Calculated properties

crystal & space group & functional & remark & formation enthalpy [eV per atom] \\
\hline
Zr$_5$NbC$_2$As$_2$ & Amm2, orthorhombic & TM & doubtful: it includes the strain energy of another functional's geometry & -1.05 \\